First-principles data

bare W(110) slab, reaction HfCl4 → HfCl3* + Cl* at a full inhibitor layer of CF3C2H4SH (bound by CF3C2H4SH → C3H4SF3* + ½ H2; 6.1 per nm²), 1.48 nm² supercell, gas pressure 10 Pa by transition-state theory on r²SCAN+rVV10 (remark: not checked against measurements; a higher saddle may lie on the way; a product has no bond to the surface, and might desorb; an inhibitor lifts off the surface, over an unknown barrier; from a constrained structure, not a true saddle; includes a rearrangement of the surface; the inhibitors move aside, over an unknown barrier; the top may be a constrained point on the way into the layer; with estimated vibrations) -> log10 of the net rate per site in s⁻¹, ignoring competing reactions (150 °C) -31.6, log10 of the net rate per site in s⁻¹, ignoring competing reactions (250 °C) -25.8, log10 of the net rate per site in s⁻¹, ignoring competing reactions (350 °C) -21.9
bare Ru(0001) slab, reaction Ru(acac)2(CO)2 → Ru(acac)(CO)2* + acac* (Ru(acac)2(CO)2 = bis(acetylacetonato)dicarbonylruthenium) at a full inhibitor layer of butanethiol (bound by BuSH → C4H9S* + ½ H2; 5.7 per nm²), less one molecule per cell,, 1.57 nm² supercell, gas pressure 10 Pa by transition-state theory on optB88-vdW//r²SCAN+rVV10 (remark: not checked against measurements; from a constrained structure, not a true saddle; the final products' energy is unknown; with estimated vibrations) -> log10 of the net rate per site in s⁻¹, ignoring competing reactions (150 °C) -43.5, log10 of the net rate per site in s⁻¹, ignoring competing reactions (250 °C) -35.9, log10 of the net rate per site in s⁻¹, ignoring competing reactions (350 °C) -30.6
amorphous HfO2 with 6.7 OH per nm², reaction O-H* + Hf(OtBu)4 → O-Hf(OtBu)3* + tBuOH (Hf(OtBu)4 = tetrakis(tert-butoxo)hafnium) at a full inhibitor layer of (dimethylamino)trimethylsilane (bound by SiMe3(NMe2) + H* → SiC3H9* + C2H7N; 2.5 per nm²), 1.19 nm² cell, gas at 10 Pa by transition-state theory on r²SCAN+rVV10 (remark: not checked against measurements; a surface atom is drawn up, over an unknown barrier; an unconfirmed saddle; crowded by its periodic images; one patch of a glass that a learned potential made; the top may be a constrained point on the way into the layer; with estimated vibrations) -> log10 of the net rate per site in s⁻¹, ignoring competing reactions (150 °C) -12.5, log10 of the net rate per site in s⁻¹, ignoring competing reactions (250 °C) -11.4, log10 of the net rate per site in s⁻¹, ignoring competing reactions (350 °C) -10.6
amorphous SiO2 with 4.1 OH/nm², reaction C10H23OSi* + H* → C10H24OSi at a full inhibitor layer of (dimethylamino)dimethyl(octyl)silane (bound by SiMe2(nOct)(NMe2) + H* → SiC10H23* + C2H7N; 2.8 per nm²), 1.45 nm² periodic slab model by transition-state theory on r²SCAN+rVV10 (remark: this method missed its lab check on layers' densities and losses; a higher saddle may lie on the way; an unconfirmed saddle; one patch of a glass that a learned potential made; the loss may only thin the layer; the slab has a lower form; with estimated vibrations) -> log10 of the net rate per site in s⁻¹, ignoring competing reactions (150 °C) -13.8, log10 of the net rate per site in s⁻¹, ignoring competing reactions (250 °C) -7.2, log10 of the net rate per site in s⁻¹, ignoring competing reactions (350 °C) -2.8, log10 of the net rate per site in s⁻¹, ignoring competing reactions (450 °C) 0.2
clean TiN(100), reaction [C4H9S]* + GaCl3 → Cl* + [C4H9S]GaCl2 at a full inhibitor layer of butanethiol (bound by BuSH → C4H9S* + ½ H2; 5.6 per nm²), 1.78 nm² supercell, gas pressure 10 Pa by transition-state theory on optB88-vdW//r²SCAN+rVV10 (remark: not checked against measurements; from a constrained structure, not a true saddle; in the adsorbed product the ligand only bridges to the surface; other bonds change too; the reference layer relaxed to a lower form; the top may be a constrained point on the way into the layer; with estimated vibrations) -> log10 of the net rate per site in s⁻¹, ignoring competing reactions (150 °C) -13.4, log10 of the net rate per site in s⁻¹, ignoring competing reactions (250 °C) -10.9, log10 of the net rate per site in s⁻¹, ignoring competing reactions (350 °C) -9.2
bare Cu(111) slab, reaction [C3H2N2]H* + HfCl4 → [C3H2N2]HfCl3* + HCl at a full inhibitor layer of imidazole (bound by imidazole → C3H3N2* + ½ H2; 6.1 per nm²), less one molecule per cell,, 1.48 nm² supercell, gas pressure 10 Pa by transition-state theory on r²SCAN+rVV10 (remark: not checked against measurements; with estimated vibrations) -> log10 of the net rate per site in s⁻¹, ignoring competing reactions (150 °C) -9.7, log10 of the net rate per site in s⁻¹, ignoring competing reactions (250 °C) -7.8, log10 of the net rate per site in s⁻¹, ignoring competing reactions (350 °C) -6.5